We ran r2SCAN+rVV10 on Ge$_2$Te$_3$ (P-31m, trigonal) (+1% axial strain in the [0001] direction) and found that its V/N is 29.8 Å^3/atom.

When SrZn5Se6 (C2/m) is calculated with PET-OMat-S (machine-learned potential), the V/N is 22.3 Å^3/atom.

When Cs2PtTeO6 (P-3m1) is calculated with LDA, the V/N is 18.0 Å^3/atom.

We ran GGA-PBEsol on Pb5SnS6 (P2/m) (at 3 GPa) and found that its V/N is 24.1 Å^3/atom.